DFT results

Hf2BeB3 [P6/mmm] by Ziman's formula (on r²SCAN's electron-phonon coupling, with PBEsol's spin-orbit correction) → temperature coefficient of resistivity (TCR) due to electron-phonon scattering at 300 K 0.482 % per K
Ca₂Pd₂Pt₂P₃ [No. 119] by Ziman's formula (on r²SCAN's electron-phonon coupling, with PBEsol's spin-orbit correction) → temperature coefficient of resistivity (TCR) due to electron-phonon scattering at 300 K 0.365 % per K